Calculated properties

r2SCAN meta-GGA predicts that iridium incorporated on the tungsten sublattice (IrW) in WRh$_3$ (space group No. 194) (1 in 6) has a density of states within about 0.4 eV of the Fermi level of 0.874 states/eV per atom.